First-principles data

crystal	system	functional	remark	result
a-SiO₂ (4.1 OH/nm²)	C atom (in a molecule with no bond to the surface; bonded to 3 C and Hf; one of 2 alike) of intact adsorbed Hf(MeCp)2Me(OMe), at a coverage of 0.69/nm²	r²SCAN+rVV10	one small patch, and a learned potential made the glass; the surface is metastable, as it has a lower form	shortest bond length C-C 1.42 Å; longest bond length C-C 1.50 Å; bond length C-Hf 2.53 Å; height above the adsorbate-free surface's top heavy atom 0.9 Å
Ru(0001), with a quarter layer of O in hcp hollows (2×2)	C atom (in C8H13Pt; bonded to 3 C and Pt) of the adsorbed product of the step Pt(MeCp)Me3 → Pt(MeCp)Me2* + Me*, coverage 0.99 per nm²	r²SCAN+rVV10	the product may have lower forms	shortest bond length C-C 1.42 Å; longest bond length C-C 1.49 Å; bond length C-Pt 2.43 Å; height above the adsorbate-free surface's top heavy atom 3.3 Å
bare W(110) slab	C atom (bonded to 2 C and N, and to W of the surface) of intact adsorbed aniline, at a coverage of 0.88/nm²	r²SCAN+rVV10	-	shortest bond length C-C 1.43 Å; longest bond length C-C 1.46 Å; bond length C-N 1.45 Å; bond length C-W (to the surface) 2.48 Å; height above the adsorbate-free surface's top heavy atom 2.1 Å